Computed values

With r2SCAN-D4//ωB97X-D3(BJ), we obtain for the gas-phase dissociative ionization e⁻ + GaH(NH3) → GaH⁺ + NH3 + 2 e⁻ (remark: not checked against measurements) a thermochemical threshold Eth(0 K) of 8.81 eV.
With PBE0-D3(BJ)//ωB97X-D3(BJ), we obtain for the gas-phase dissociative ionization e⁻ + SiH2(nPr) → SiH2 + nPr⁺ (rearranged) + 2 e⁻ (remark: not checked against measurements) a thermochemical threshold Eth(0 K) of 9.95 eV.
Calculations on the gas-phase reaction e + IrBr(CO)2 → CO⁺ + IrBr(CO) + 2e with B2GP-PLYP-D3(BJ)//ωB97X-D3(BJ) (remark: not checked against measurements; includes a large, rough spin-orbit shift) yield a thermochemical threshold Eth(0 K) of 16.86 eV.
With r2SCAN-D4//ωB97X-D3(BJ), we obtain for the gas-phase dissociative electron attachment e⁻ + GaMe2(SiMe3) → GaMe2 + SiMe3⁻ (remark: not checked against measurements) a thermochemical threshold Eth(0 K) of 2.06 eV.
Calculations on the gas-phase dissociative ionization e⁻ + W(NtBu)(NMe2)2 → W(NtBu)(NMe2) + NMe2⁺ + 2 e⁻ with ωB97M-V//ωB97X-D3(BJ) (remark: not checked against measurements; a ground state's spin is unsure; the ion is taken intact, though it has a lower isomer) yield a thermochemical threshold Eth(0 K) of 12.91 eV.
With r2SCAN-D4//ωB97X-D3(BJ), we obtain for the gas-phase electron-impact dissociative ionization CoOF2 + e⁻ → O⁺ + CoF2 + 2e⁻ (remark: not checked against measurements) a thermochemical threshold Eth(0 K) of 16.71 eV.
Calculations on the WCl2Br + Br⁻ channel of DEA to gaseous WCl2Br2 with r2SCAN-D4//ωB97X-D3(BJ) (remark: not checked against measurements) yield a thermochemical threshold Eth(0 K) of 0.13 eV.
With B2GP-PLYP-D3(BJ)//ωB97X-D3(BJ), we obtain for the gas-phase ion-pair formation e⁻ + EtPO3H2 → CH3CH2PO2OH⁺ (rearranged) + H⁻ + e⁻ (parent molecule: ethylphosphonic acid) (remark: not checked against measurements) a thermochemical threshold Eth(0 K) of 11.59 eV.
Calculations on dissociative electron capture by gaseous GaCl3(C2H4) to form atomic chlorine and GaCl2(C2H4)⁻ (a loose cluster of fragments) with ωB97M-V//ωB97X-D3(BJ) (remark: not checked against measurements) yield a thermochemical threshold Eth(0 K) of 1.30 eV.
Calculations on the gas-phase dissociative ionization e⁻ + Si(GeH3)(OMe)3 → Si(OMe)3 + GeH3⁺ + 2 e⁻ with r2SCAN-D4//ωB97X-D3(BJ) (remark: not checked against measurements) yield a thermochemical threshold Eth(0 K) of 11.23 eV.
Calculations on the gas-phase ion-pair formation e⁻ + ZrCl2(NMe2) → ZrCl(NMe2)⁺ + Cl⁻ + e⁻ with PBE0-D3(BJ)//ωB97X-D3(BJ) (remark: not checked against measurements) yield a thermochemical threshold Eth(0 K) of 8.04 eV.
With CCSD(T)//ωB97X-D3(BJ), we obtain for the gas-phase dissociative ionization e⁻ + Se(tBu)Cl → SeCl⁺ + tBu + 2 e⁻ (remark: not checked against measurements) a thermochemical threshold Eth(0 K) of 11.95 eV.
With CCSD(T)//ωB97X-D3(BJ), we obtain for the gas-phase ion-pair formation e⁻ + HfCpMe2 → HfMe2⁺ + Cp⁻ + e⁻ (remark: not checked against measurements) a thermochemical threshold Eth(0 K) of 9.16 eV.
Calculations on the gas-phase dissociative electron attachment e⁻ + GaMeBr2 → GaMeBr⁻ + Br with CCSD(T)//ωB97X-D3(BJ) (remark: not checked against measurements) yield a thermochemical threshold Eth(0 K) of 1.76 eV.
Calculations on electron-impact ion-pair formation from gas-phase B(OH2) giving H2O⁺ + B⁻ with ωB97M-V//ωB97X-D3(BJ) (remark: not checked against measurements; the neutral has a lower form) yield a thermochemical threshold Eth(0 K) of 12.38 eV.
Calculations on the gas-phase dissociative electron attachment e⁻ + CF2Br → CFBr + F⁻ with PBE0-D3(BJ)//ωB97X-D3(BJ) (remark: not checked against measurements) yield a thermochemical threshold Eth(0 K) of 0.99 eV.
Calculations on the gas-phase ion-pair process e⁻ + CoCl(OH) → CoCl⁺ + OH⁻ + e⁻ with ωB97M-V//ωB97X-D3(BJ) (remark: not checked against measurements) yield a thermochemical threshold Eth(0 K) of 11.08 eV.
Calculations on the polar dissociation of an isolated GeFBr molecule to GeBr⁺ and F⁻ by electron impact with PBE0-D3(BJ)//ωB97X-D3(BJ) (remark: not checked against measurements) yield a thermochemical threshold Eth(0 K) of 9.36 eV.
With ωB97M-V//ωB97X-D3(BJ), we obtain for the gas-phase dissociative electron attachment e⁻ + MoCp2Me → MoCpMe + Cp⁻ (remark: not checked against measurements) a thermochemical threshold Eth(0 K) of 2.41 eV.
Calculations on dissociative ionization of gaseous InBr by electron impact to form In⁺ + Br + 2 e⁻ with ωB97M-V//ωB97X-D3(BJ) (remark: not checked against measurements) yield a thermochemical threshold Eth(0 K) of 9.54 eV.
Calculations on the gas-phase dissociative ionization e⁻ + MoO2Cl(OtBu) → MoO2Cl⁺ + OtBu + 2 e⁻ with PBE0-D3(BJ)//ωB97X-D3(BJ) (remark: not checked against measurements) yield a thermochemical threshold Eth(0 K) of 13.62 eV.
With PBE0-D3(BJ)//ωB97X-D3(BJ), we obtain for the gas-phase dissociative ionization e⁻ + Ru(CO)3(NCMe) → Ru(CO)3⁺ + MeCN + 2 e⁻ (NCMe: acetonitrile) (remark: not checked against measurements) a thermochemical threshold Eth(0 K) of 8.94 eV.
Calculations on the gas-phase dissociative ionization e⁻ + Si(OMe)3(OiPr) → Si(OMe)3 + OiPr⁺ (rearranged) + 2 e⁻ with ωB97M-V//ωB97X-D3(BJ) (remark: not checked against measurements) yield a thermochemical threshold Eth(0 K) of 11.03 eV.
With CCSD(T)//ωB97X-D3(BJ), we obtain for the reaction HfF(OH)3(g) + e⁻ → Hf(OH)3⁻(g) + F(g) (remark: not checked against measurements) a thermochemical threshold Eth(0 K) of 6.39 eV.
Calculations on the gas-phase dissociative electron attachment e⁻ + SiH3(OPh) → SiH2(OPh)⁻ + H with ωB97M-V//ωB97X-D3(BJ) (remark: not checked against measurements) yield a thermochemical threshold Eth(0 K) of 2.16 eV.
Calculations on the gas-phase dissociative ionization e⁻ + Fe(CO)4 → Fe(CO)3 + CO⁺ + 2 e⁻ with r2SCAN-D4//ωB97X-D3(BJ) (remark: not checked against measurements; a ground state's spin is unsure) yield a thermochemical threshold Eth(0 K) of 15.51 eV.
Calculations on fragmentation of a free BO molecule into the B⁻ anion and atomic oxygen upon electron capture with r2SCAN-D4//ωB97X-D3(BJ) (remark: not checked against measurements) yield a thermochemical threshold Eth(0 K) of 8.00 eV.
Calculations on the gas-phase dipolar dissociation e⁻ + Co(CO)(NO)(OH2) → Co(CO)(NO)⁻ + H2O⁺ + e⁻ with r2SCAN-D4//ωB97X-D3(BJ) (remark: not checked against measurements) yield a thermochemical threshold Eth(0 K) of 11.72 eV.
With PBE0-D3(BJ)//ωB97X-D3(BJ), we obtain for the gas-phase dissociative ionization e⁻ + SiCpH3 → SiH3⁺ + Cp + 2 e⁻ (remark: not checked against measurements) a thermochemical threshold Eth(0 K) of 11.08 eV.
Calculations on the gas-phase dissociative ionization e⁻ + nPrCOOH → CH3CH2CH2CO + OH⁺ + 2 e⁻ (parent molecule: butyric acid) with B2GP-PLYP-D3(BJ)//ωB97X-D3(BJ) (remark: this method's mean absolute error is over its lab check's limit) yield a thermochemical threshold Eth(0 K) of 17.48 eV.
With r2SCAN-D4//ωB97X-D3(BJ), we obtain for the SiFBr2⁺ + F + 2e⁻ channel in electron ionization of gaseous SiF2Br2 (remark: not checked against measurements) a thermochemical threshold Eth(0 K) of 14.48 eV.
Calculations on the gas-phase dissociative ionization e⁻ + Me2S → CH3SCH2⁺ + H + 2 e⁻ (parent molecule: dimethyl sulfide) with B2GP-PLYP-D3(BJ)//ωB97X-D3(BJ) (remark: not checked against measurements) yield a thermochemical threshold Eth(0 K) of 10.83 eV.